Calculations on an O atom (bonded to 1 Ga and 3 Zn; 3.32 Å from the defect) at an O vacancy (charge +2; the missing O was bonded to 4 Zn; nearest metals Zn at 2.4 Å, Zn at 2.5 Å, Zn at 2.7 Å, Zn at 2.8 Å and Zn at 3.2 Å) in amorphous Ga-Zn mixed oxide with a molar Ga-to-Zn ratio of 1:2 with r²SCAN (remark: such values missed their lab check; a learned potential made the glass) yield a quadrupole coupling C_Q of ¹⁷O of 2.12 MHz and a field-gradient asymmetry η of 0.73. Calculations on a free-standing (100) slab, 1.5 nm thick, of Nb3Al (Pm-3n) (slab of 11 atomic layers with two Al/Nb-terminated surfaces, conduction at 300 K along the in-plane <100> axis of higher conductivity) with r²SCAN (remark: not checked against measurements; magnetic here, unlike the bulk, perhaps spuriously; functionals differ widely on its moments) yield a ballistic conductance per width (Fermi level shifted by -0.2 eV) of 8.03 G₀/nm, a ballistic conductance per width (Fermi level shifted by -0.1 eV) of 7.13 G₀/nm, a ballistic conductance per width (Fermi level shifted by +0.1 eV) of 6.50 G₀/nm and a ballistic conductance per width (Fermi level shifted by +0.2 eV) of 6.50 G₀/nm. With r²SCAN, we obtain for an O atom (bonded to 3 In and 1 Zn; 3.24 Å from the defect) at an O vacancy holding two H (charge +2; as one H on metal and a hydroxyl; the missing O was bonded to 3 In; nearest metals In at 2.0 Å, In at 2.3 Å, In at 2.7 Å, Zn at 2.8 Å and In at 3.5 Å) in amorphous In-Zn mixed oxide with a molar In-to-Zn ratio of 5:1 (remark: not checked against measurements; a learned potential made the glass; without the cell's charged background, about 0.2 eV higher per unit of positive charge; with the core hole its sign may differ) an initial-state O 1s binding-energy shift (relative to its element's mean in the defect-free film) of 0.54 eV and an initial-state O 1s binding-energy shift (relative to the same atom without the defect) of 0.19 eV. With HISS, we obtain for hydrogen at an interstitial site near the junction of orthorhombic-phase Hf0.5Zr0.5O2(100) and amorphous Al2O3 (site in a-Al2O3 at 2.1 Å from interface no. 2, bound to 1 O in the +1 state and to 1 Al in the -1 state) (remark: one site in one model; shallow levels aren't counted) a stable charge with the Fermi level at the VBM of orthorhombic Hf0.5Zr0.5O2 of 1 e and a stable charge with the Fermi level at the CBM of orthorhombic Hf0.5Zr0.5O2 of -1 e.